First-principles data

## Sc₂WO₆ in No. 150, element: O
harmonic phonons in HSE06 (as a correction to r2SCAN's) results
lowest zone-center optical phonon frequency (HSE06, imaginary shown as negative): 67 cm-1
highest Γ-point phonon frequency without LO-TO splitting (HSE06): 870 cm-1
HSE06-calculated lowest vibrational frequency among modes that double the unit cell (negative for an unstable mode): 65 cm-1
frequency of the most unstable phonon mode in HSE06 (negative, or 0 if all modes are stable): 0 cm-1
highest HSE06 phonon frequency: 870 cm-1
average vibrational frequency calculated with the HSE06 hybrid functional: 385 cm-1